Calculated properties

When the gas-phase dissociation MoMeF2⁻ → MoF2⁻ + CH3 is calculated with ωB97M-V//ωB97X-D3(BJ) (remark: not checked against measurements; a ground state's spin is unsure), the dissociation energy at 0 K is 2.39 eV.
When H⁺ loss from the rearranged gas-phase H2CN⁺ ion to give HCN (parent molecule: methaniminyl radical) is calculated with ωB97M-V//ωB97X-D3(BJ) (remark: not checked against measurements), the dissociation energy at 0 K is 7.20 eV.
When Ge(O)H2⁻(g) → Ge(O)H⁻(g) + H(g) is calculated with ωB97M-V//ωB97X-D3(BJ) (remark: not checked against measurements), the dissociation energy at 0 K is 1.76 eV.
When O⁺ loss from the rearranged gas-phase MoO2H⁺ ion to give Mo(O)H is calculated with ωB97M-V//ωB97X-D3(BJ) (remark: not checked against measurements; unsure, as CCSD(T) disagrees), the dissociation energy at 0 K is 12.27 eV.
When the gas-phase dissociation Sn(OtBu)2⁻ → Sn(OtBu)⁻ + OtBu is calculated with ωB97M-V//ωB97X-D3(BJ) (remark: not checked against measurements), the dissociation energy at 0 K is 3.38 eV.
When the TiF(NH2) + F⁺ dissociation channel of isolated TiF2(NH2)⁺ is calculated with ωB97M-V//ωB97X-D3(BJ) (remark: not checked against measurements), the dissociation energy at 0 K is 15.67 eV.
We ran ωB97M-V//ωB97X-D3(BJ) on the gas-phase dissociation VO(OiPr)⁺ → VO + OiPr⁺ (rearranged) (remark: not checked against measurements; unsure, as CCSD(T) disagrees) and found that its dissociation energy at 0 K is 2.02 eV.
When the gas-phase dissociation MoCl2(OMe)⁻ → MoCl2⁻ + OCH3 is calculated with ωB97M-V//ωB97X-D3(BJ) (remark: not checked against measurements), the dissociation energy at 0 K is 3.16 eV.
We ran ωB97M-V//ωB97X-D3(BJ) on the gas-phase dissociation SiCl2(SH)⁻ → SiCl2⁻ + SH (remark: not checked against measurements) and found that its dissociation energy at 0 K is 3.57 eV.
When the dissociation of Si(OH)4⁺ into Si(OH)3⁺ and OH in the gas phase is calculated with ωB97M-V//ωB97X-D3(BJ) (remark: not checked against measurements), the dissociation energy at 0 K is 1.56 eV.
We ran ωB97M-V//ωB97X-D3(BJ) on the gas-phase dissociation AlEtCl2⁻ → AlCl2⁻ + C2H5 (remark: not checked against measurements) and found that its dissociation energy at 0 K is 1.71 eV.
We ran ωB97M-V//ωB97X-D3(BJ) on the gas-phase dissociation Fe(CO)3(NCMe)⁺ → Fe(CO)2(NCMe)⁺ + CO (NCMe: acetonitrile) (remark: not checked against measurements; far from the other functionals; a ground state's spin is unsure) and found that its dissociation energy at 0 K is 0.97 eV.
We ran ωB97M-V//ωB97X-D3(BJ) on the gas-phase dissociation Ir(Me-amd)(CO)2⁺ → Ir(Me-amd)(CO) + CO⁺ (Me-amd: N,N'-dimethylacetamidinato) (remark: not checked against measurements) and found that its dissociation energy at 0 K is 9.66 eV.
When the gas-phase reaction SnOCl⁻ → SnO + Cl⁻ is calculated with ωB97M-V//ωB97X-D3(BJ) (remark: not checked against measurements), the dissociation energy at 0 K is 1.59 eV.
We ran ωB97M-V//ωB97X-D3(BJ) on Cl loss from TaCl(NH2)⁺ to give Ta(NH2)⁺ in the gas phase (remark: not checked against measurements; a ground state's spin is unsure) and found that its dissociation energy at 0 K is 4.79 eV.
We ran ωB97M-V//ωB97X-D3(BJ) on the gas-phase dissociation Zr(NEtMe)2⁺ (rearranged) → Zr(NEtMe) + NEtMe⁺ (rearranged) (remark: not checked against measurements; a ground state's spin is unsure) and found that its dissociation energy at 0 K is 3.91 eV.